When the P–vacancy complex (P<sub>Si</sub>–V<sub>Si</sub>) in α-quartz SiO<sub>2</sub> (P3<sub>2</sub>21, no. 154) (net spin 0 μB at charge -1 and 1 μB at charge -2) is calculated with HISS (remark: a lower electronic state was found; one charge is never the lowest (negative U); such values missed their lab check), the E<sub>opt</sub> (vertical), electron photoionization to the conduction band from charge -2 is 7.57 eV and the vertical transition energy for radiative hole capture, initial charge state -2 is 1.41 eV.

When a vacancy of Ti in rutile TiO2 (P42/mnm) (net spin 0 μB at charge -2 and 1 μB at charge -3, in a metastable form at charge -3) is calculated with r2SCAN (remark: one charge is never the lowest (negative U); one charge would lose its carrier to a band; depends on the cell's size; such energies were too low in their lab check), the E<sub>opt</sub> (vertical), electron photoionization to the conduction band from charge -3 is 0.21 eV.